Task: estimate the r2SCAN result for Dy4CoAl(111) (space group F-43m, No. 216).
Answer: surface energy 1.2 J/m²

Task: estimate the r2SCAN result for Ca2PH(10-14) (space group R-3m, No. 166).
Answer: surface energy 0.5 J/m²